{"compound": "SnCr3O7", "space_group": "P21/m", "method": "DFT (r2SCAN)", "net magnetization [μB per atom]": 0.67}
{"compound": "SrCo2Si2O7", "space_group": "Pmn21", "method": "DFT (r2SCAN)", "net magnetization [μB per atom]": 0.00}